First-principles data

Q: What does MACE-MPA-0 (machine-learned potential) give for CsCl-type ScRu (uniaxial [001] strain of -1.2%)?
A: The lowest optical phonon at the zone centre (negative if imaginary) is 162.2 cm⁻¹.

Q: What does PET-OMAD-S (machine-learned potential) give for TaWC2 (P4/mmm) (-0.75% biaxial strain in the (001) plane)?
A: The lowest optical phonon at the zone centre (negative if imaginary) is -114.7 cm⁻¹.